crystal & functional & net spin moment [μB per atom] \\
\hline
Ti$_{2}$AlC MAX phase & B3LYP & 0.06 \\